Simulation summary

Pb$_{2}$SeTe [P-6m2] was studied in r2SCAN (remark: without LO-TO splitting), where its highest Γ-point phonon frequency equals 139 cm⁻¹. Co$_{2}$NiCu$_{3}$Sn$_{6}$ [R-3] (pressurized to 16 GPa) was studied in LDA, where its density of electronic states g(E) within roughly 0.4 eV on either side of the Fermi level equals 0.498 states/eV per atom. Within LDA, YInSb2S8 [C2/m] is found to have a ΔE$_{f}$ of -0.64 eV/atom. Within r2SCAN, BaPt$_{2}$Zn$_{2}$ [I4/mmm] (pressurized to 1 GPa) is found to have a minimum optical phonon frequency ω$_{min}$ at the Γ point (imaginary modes negative) of 63.46 cm⁻¹.